crystal & case & method & remark & result \\
\hline
antiparallel bilayer of GaS in AbbA CbbC stacking & stacking sequence read from the bottom up, capital letters denote anions & optB86b-vdW & not checked against measurements & absolute VBM position (referenced to the vacuum above) -6.105 eV; conduction band minimum relative to the top vacuum level -3.994 eV \\
antiparallel-stacked heterobilayer of PtSe$_{2}$ atop GaSe with the stacking sequence AbbA BaC & stacking listed bottom to top, anions in uppercase, layers strained to a common in-plane lattice constant & r²SCAN+rVV10 & not checked against measurements & valence band maximum with respect to the top-side vacuum level, at 0.21 of the Γ→K distance -5.758 eV; wavefunction weight on layer 1 from the bottom at the valence band edge E$_{v}$ 45 %; wavefunction weight on layer 2 from the bottom at the valence band edge E$_{v}$ 55 %; CBM energy vs. the upper vacuum level (at 0.48 of Γ→M) -4.400 eV; fraction of the CBM state localized on layer 1 from the bottom 5 %; fraction of the CBM state localized on layer 2 from the bottom 95 % \\